Computed values

At the r2SCAN+D3(BJ) level, Hf3Se4Te2 (C2/m) shows a cell parameter a of 14.71 Å, a unit cell dimension b of 3.831 Å and a unit cell dimension c of 9.156 Å.
At the HSE06 level, the Sn$_{\mathrm{i}}^{×}$ defect in ordered Cd$_{2}$Sn$_{2.5}$Ge$_{0.5}$O$_{8}$ (P$\bar{1}$) (26-atom cell, from the pure elements) shows a ΔE$_{f}$ of 1.1 eV.
According to PET-OMat-S (machine-learned potential), Na substituting for Li in LiO8 (P-1) (1 in 4) (remark: doubtful: it includes the strain energy of another functional's geometry) has a substitution energy E$_{sub}$ of 0.0 eV.
At the PBEsol level, the (100) surface of VRh2 (Pnma) (10.3 Å film) shows a mean density of states in a window of roughly ±0.2 eV centred on E$_{F}$ of 1.061 states/eV per atom.
At the HSE06 level, RuZn3Cd3 (C2/m) shows a mean density of states in a window of roughly ±0.4 eV centred on E$_{F}$ of 0.321 states/eV per atom and an E$_{mix}$ (ref. RuZn$_{6}$ and RuCd$_{6}$, both Fm$\bar{3}$m) of 64.22 meV/atom.
At the MS2 level, Cu$_{5}$AuSn$_{2}$ (Amm2) (remark: doubtful: it includes the strain energy of another functional's geometry) shows an E$_{form}$ of 0.0 eV atom⁻¹.
At the r2SCAN level, the Bi$_{\mathrm{S}}$ defect (next to 4 Cd) in ordered Cd$_{0.5}$Hg$_{0.5}$S (P3m1) (1 in 16) shows a substitution energy E$_{sub}$ of 3.1 eV.
According to PBEsol, Te substituting for S in Cu3AsS4 (P-43m) (1 in 16) has a substitution energy E$_{sub}$ of 0.8 eV.
According to r2SCAN, a neutral Se-on-Bi antisite (site 1 of 2) in Ni3Bi2Se2 (C2/m) (28-atom cell) has an avg. 1NN radial relaxation around the defect (+ outward, − inward) of -0.220 Å and a greatest distance moved by any host atom of 0.336 Å.
According to HSE06, the (10-10) surface of Pt3Te2 (R32) (7.8 Å film) (remark: doubtful: it includes the strain energy of another functional's geometry) has a specific surface energy of 0.7 J/m2.
At the BEEF-vdW level, ordered Mo$_{0.5}$W$_{0.5}$Rh$_{2}$ (P$\bar{1}$) shows a mean density of states in a window of roughly ±0.4 eV centred on E$_{F}$ of 0.776 states/eV per atom.
According to r2SCAN, the (010) surface of LaAuIn (Pnma) (9.6 Å film) has an electron affinity (EA) of 3.5 eV.